We ran r²SCAN on Ba3Ga2Si4 (space group C2/m) and found that its DOS within ~0.2 eV of EF is 0.407 states/eV per atom.
We ran PBEsol on the (110) surface of MgYAuCu (space group F-43m) (9.5 Å film) and found that its DOS within ~0.2 eV of EF is 0.738 states/eV per atom.
We ran r²SCAN+SOC on the (10-10) surface of Mg3La3Pd2In (space group P-62m) (19.6 Å film) and found that its DOS within ~0.2 eV of EF is 0.739 states/eV per atom.
We ran HSE06 on the (010) face of Ca3Pt4Ga2 (space group No. 12) (thickness t = 8.5 Å) and found that its DOS within ~0.2 eV of EF is 0.406 states/eV per atom.
We ran r²SCAN on the (11-20) face of Ti4Co3Pd (space group No. 166) (thickness t = 6.3 Å) (remark: doubtful) and found that its DOS within ~0.2 eV of EF is 0.670 states/eV per atom, its spin polarisation in the vicinity of the Fermi level is -1.33 % and its maximum local spin moment is 1.507 Bohr magnetons.
We ran r²SCAN on the (11-20) face of Ir3RhCo4 (space group No. 160) (thickness t = 5.3 Å) and found that its DOS within ~0.2 eV of EF is 1.059 states/eV per atom, its spin polarisation in the vicinity of the Fermi level is -22.08 % and its maximum local spin moment is 2.126 Bohr magnetons.
When Ti2V2C3N (space group No. 166) is calculated with HSE06, the DOS within ~0.2 eV of EF is 0.344 states/eV per atom.
When Ca2AlSi (space group Amm2) is calculated with HISS, the DOS within ~0.2 eV of EF is 0.218 states/eV per atom and the mean magnitude of the group velocity on the Fermi surface is 5.892 10⁵ m/s.
We ran optPBE-vdW on Mn3Ge (space group No. 221) and found that its DOS within ~0.2 eV of EF is 1.113 states/eV per atom, its mean magnitude of the group velocity on the Fermi surface is 1.861 10⁵ m/s, its spin polarisation in the vicinity of the Fermi level is 62.51 % and its maximum local spin moment is 1.664 Bohr magnetons. In the lab, Mn3Ge (D0_19, P63/mmc) shows an ordered moment of 2.4 μB (for Mn, 77 K, composition Mn3.4Ge).
We ran HSE06 on the (0001) surface of Co2Sn3 (space group P63/mmc) (6.3 Å film) (remark: doubtful) and found that its DOS within ~0.2 eV of EF is 0.309 states/eV per atom.
When ZrPo (space group No. 194) is calculated with r²SCAN, the DOS within ~0.2 eV of EF is 0.339 states/eV per atom.
When the (110) face of CrSi (space group No. 129) (thickness t = 10.6 Å) is calculated with r²SCAN, the DOS within ~0.2 eV of EF is 0.548 states/eV per atom.
We ran PBEsol on the (110) face of NiCu2Zn3 (space group No. 123) (thickness t = 5.6 Å) (remark: doubtful) and found that its DOS within ~0.2 eV of EF is 0.395 states/eV per atom.
We ran WC on Zr4InGeN2 (space group No. 187) and found that its DOS within ~0.2 eV of EF is 0.442 states/eV per atom.
When a (311) slab of YbAl3 (thickness ~8 Å, In replacing the outermost Al atoms) is calculated with MS-PBEl, the DOS within ~0.2 eV of EF is 0.434 states/eV per atom.
When the (001) face of La3Co (space group No. 62) (thickness t = 9.7 Å) is calculated with r²SCAN+rVV10, the DOS within ~0.2 eV of EF is 1.325 states/eV per atom.
We ran r²SCAN+SOC on Sc2PdAu (space group No. 123) (remark: doubtful) and found that its DOS within ~0.2 eV of EF is 0.584 states/eV per atom.
When TiTa2Si2 (space group No. 127) is calculated with BEEF-vdW, the DOS within ~0.2 eV of EF is 0.291 states/eV per atom.
We ran PBEsol on the (100) face of Rh3In (space group No. 59) (thickness t = 6.8 Å) and found that its DOS within ~0.2 eV of EF is 1.332 states/eV per atom.
When a two-dimensional (2D) nanosheet of Zr2TaSe6 (space group No. 148) (2-layer slab) is calculated with HSE06+D3(BJ) (remark: doubtful: the average over energy may be far from the value at the Fermi level itself, and can even change the other way), the DOS within ~0.2 eV of EF is 0.354 states/eV per atom.
When Mg3Y2Sc (space group P4/mmm) is calculated with mTASK, the DOS within ~0.2 eV of EF is 0.849 states/eV per atom.
We ran PBEsol on the (001) face of MnFe2Pt8 (space group No. 12) (thickness t = 11.8 Å) and found that its DOS within ~0.2 eV of EF is 0.878 states/eV per atom, its spin polarisation in the vicinity of the Fermi level is -5.46 % and its maximum local spin moment is 3.649 Bohr magnetons.
We ran r²SCAN on the (110) face of VPd (space group No. 62) (thickness t = 3.9 Å) (remark: doubtful: the cells may be in different spin or electronic states, so their differences needn't come from the stated change) and found that its DOS within ~0.2 eV of EF is 1.092 states/eV per atom.
When Ba4TeI4 (space group No. 12) is calculated with BEEF-vdW, the DOS within ~0.2 eV of EF is 0.464 states/eV per atom.
We ran HSE06 on the (100) face of LaNiRuGe2 (space group No. 119) (thickness t = 6.1 Å) and found that its DOS within ~0.2 eV of EF is 0.340 states/eV per atom.
When the (10-10) face of MgLaCu2 (space group No. 194) (thickness t = 11.9 Å) is calculated with HSE03, the DOS within ~0.2 eV of EF is 0.754 states/eV per atom.
We ran r²SCAN+D3(BJ) on TaTi2SiC4 (space group No. 156) and found that its DOS within ~0.2 eV of EF is 0.268 states/eV per atom.
When the (101) face of Y5PtZn4 (space group No. 123) (thickness t = 13.8 Å) is calculated with LDA, the DOS within ~0.2 eV of EF is 1.015 states/eV per atom.
We ran LDA on the (11-20) face of Sc2In2S (space group No. 166) (thickness t = 7.0 Å) (remark: doubtful) and found that its DOS within ~0.2 eV of EF is 0.706 states/eV per atom.
We ran r²SCAN on the (10-10) face of Sc6IrAs2 (space group No. 189) (thickness t = 19.0 Å) and found that its DOS within ~0.2 eV of EF is 1.037 states/eV per atom.
We ran r²SCAN on the (001) face of Hf2Pd2Au (space group No. 63) (thickness t = 9.7 Å) and found that its DOS within ~0.2 eV of EF is 0.621 states/eV per atom.
When the (010) face of Zr2Ta3Ge4 (space group No. 14) (thickness t = 3.5 Å) is calculated with r²SCAN, the DOS within ~0.2 eV of EF is 0.860 states/eV per atom.